{"formula": "In2ZnAs2Te", "sg": "Cc", "xc": "r2SCAN", "magnetic moment [μB/atom]": 0.00}
{"formula": "TaTiF7", "sg": "I4/mmm", "xc": "r2SCAN+U+rVV10", "magnetic moment [μB/atom]": 0.00}
{"formula": "NbGe5", "sg": "P2/c", "xc": "r2SCAN", "magnetic moment [μB/atom]": 0.00}
{"formula": "NiAl2Cl8 (nickel tetrachloroaluminate)", "sg": "C2/c", "xc": "r2SCAN+U+rVV10", "remark": "the magnetic order is undecided", "magnetic moment [μB/atom]": 0.00}
{"formula": "Ti2C", "sg": "P-3m1", "xc": "r2SCAN", "magnetic moment [μB/atom]": 0.00}
{"formula": "LiInTe2 (lithium indium telluride)", "sg": "P-4m2", "xc": "r2SCAN+rVV10", "magnetic moment [μB/atom]": 0.00}
{"formula": "CrTe (chromium monotelluride)", "sg": "F-43m", "experiment": "CrTe (P63/mmc): saturation moment per atom = 1.2 μB", "xc": "r2SCAN", "magnetic moment [μB/atom]": 2.00}
{"formula": "SnZn3Ti2", "sg": "I41md", "xc": "r2SCAN", "magnetic moment [μB/atom]": 0.00}
{"formula": "Al3In2N5", "sg": "C2", "xc": "r2SCAN", "magnetic moment [μB/atom]": 0.00}
{"formula": "ZrScMgN3", "sg": "R3m", "xc": "r2SCAN", "magnetic moment [μB/atom]": 0.00}
{"formula": "CoLa2SrO6", "sg": "P-1", "xc": "r2SCAN+U", "magnetic moment [μB/atom]": 0.00}
{"formula": "Co2GaB", "sg": "Cmcm", "xc": "r2SCAN", "magnetic moment [μB/atom]": 0.49}
{"formula": "Sn3O4 (tritin tetroxide)", "sg": "P21/c", "xc": "r2SCAN+U+rVV10", "magnetic moment [μB/atom]": 0.00}
{"formula": "SiTeS4", "sg": "C2221", "xc": "r2SCAN+rVV10", "magnetic moment [μB/atom]": 0.00}
{"formula": "alpha-rhodium(III) oxide", "xc": "r2SCAN", "magnetic moment [μB/atom]": 0.00}
{"formula": "GeIr2O6", "sg": "Pnnm", "xc": "r2SCAN", "magnetic moment [μB/atom]": 0.00}
{"formula": "V2NbCrLi2O8", "sg": "C2/c", "xc": "r2SCAN+U", "remark": "the magnetic order is undecided", "magnetic moment [μB/atom]": 0.07}
{"formula": "Pt3Zr", "sg": "R-3m", "xc": "r2SCAN", "magnetic moment [μB/atom]": 0.00}
{"formula": "In10SnS14", "sg": "Pm", "xc": "r2SCAN+rVV10", "magnetic moment [μB/atom]": 0.00}
{"formula": "In2HgGeAs4", "sg": "I-42m", "xc": "r2SCAN", "magnetic moment [μB/atom]": 0.00}
{"formula": "FeHf6Te2", "sg": "P-62m", "xc": "r2SCAN", "remark": "the magnetic order is undecided", "magnetic moment [μB/atom]": 0.07}
{"formula": "Nb3GaN6", "sg": "P1", "xc": "r2SCAN", "magnetic moment [μB/atom]": 0.00}
{"formula": "GaInSe", "sg": "Cmcm", "xc": "r2SCAN+rVV10", "magnetic moment [μB/atom]": 0.00}
{"formula": "TcWCsO5F", "sg": "Imma", "xc": "r2SCAN+U", "magnetic moment [μB/atom]": 0.00}